a vacant As site close to the coherent, pseudomorphic Al0.25Ga0.75As/GaAs(001) interface (depth 6.4 Å in GaAs from interface 1, 4 Ga nearest neighbours) was studied in HSE06 (remark: one site in one model; a metastable level; this method missed its lab check; includes rebonding), where its vertical charge transition level above the GaAs VBM (charge 0 → -1) equals 1.09 eV, its relaxation energy after the vertical transition from charge 0 to -1 equals 0.49 eV, its vertical charge transition level above the GaAs VBM (charge -1 → 0) equals 0.12 eV, its relaxation energy after the vertical transition from charge -1 to 0 equals 0.48 eV and its offset ΔQ of the potential energy minima in the configuration coordinate diagram, 0/-1 equals 11.7 amu^½ Å.
a vacant As site close to the coherent, pseudomorphic In0.5Ga0.5P/GaAs(001) interface (depth 7.7 Å in GaAs from interface 1, 4 Ga nearest neighbours) was studied in HSE06 (remark: one site in one model; a metastable level; this method missed its lab check), where its vertical charge transition level above the GaAs VBM (charge +1 → 0) equals 1.16 eV, its relaxation energy after the vertical transition from charge +1 to 0 equals 0.41 eV, its vertical charge transition level above the GaAs VBM (charge 0 → +1) equals 0.37 eV, its relaxation energy after the vertical transition from charge 0 to +1 equals 0.39 eV and its offset ΔQ of the potential energy minima in the configuration coordinate diagram, +1/0 equals 6.2 amu^½ Å.